Compound; Symmetry; Case; Functional; Remark; Result
wurtzite GaN; P6_3mc; tungsten interstitial, charge +2, spin 1, about Cs symmetry, nucleus: Ga with 4 N at 1.92 to 1.97 Å, 3.29 Å from the atom with the most spin, mean of 2 alike; DD-PBE0 on HSE06 geometries; the sign means little, as η is near 1; nuclear quadrupole coupling constant (NQCC) of gallium-69 12.8 MHz
bixbyite In2O3; Ia-3; complex formed by a gallium atom occupying an indium lattice site and a gallium atom occupying an indium lattice site, charge +1, spin 1/2, on the In site with 6 O at a mean 2.18 Å and the In site with 6 O at a mean 2.19 Å, about C1 symmetry, nucleus: Ga with 5 O at 1.90 to 2.06 Å, part of the defect, 2.75 Å from the atom with the most spin; r2SCAN on HSE06 geometries; the sign means little, as η is near 1; nuclear quadrupole coupling constant (NQCC) of gallium-69 13.2 MHz
alpha-Al2O3; R-3c; Ga on Al's site next to Ga on Al's site, charge +1, spin 1/2, about C1 symmetry, nucleus: Ga with 6 O at 1.87 to 2.15 Å, part of the defect, 2.15 Å from the atom with the most spin; r2SCAN on HSE06 geometries; -; "nuclear quadrupole coupling constant (NQCC) of gallium-69 17.0 MHz; spin density integrated over the atom's Voronoi cell -0.003 electrons"
beta-Ga2O3; C2/m; lithium atom occupying a gallium lattice site, charge -1, spin 1/2, on the Ga site with 4 O at a mean 1.84 Å, about Cs symmetry, nucleus: Ga with 4 O at 1.83 to 1.86 Å, 4.27 Å from the atom with the most spin; PBEsol on HSE06 geometries; -; "nuclear quadrupole coupling constant (NQCC) of gallium-69 14.8 MHz; spin density integrated over the atom's Voronoi cell -0.001 electrons"
InGaZnO4; P2/m; Tc on Ga's site, Ga and Zn ordered in rows, charge 0, spin 2, about Cs symmetry, nucleus: Ga with 5 O at 1.91 to 2.02 Å, 3.15 Å from the atom with the most spin; PBEsol on HSE06 geometries; -; "nuclear quadrupole coupling constant (NQCC) of gallium-69 14.7 MHz; spin density integrated over the atom's Voronoi cell 0.010 electrons"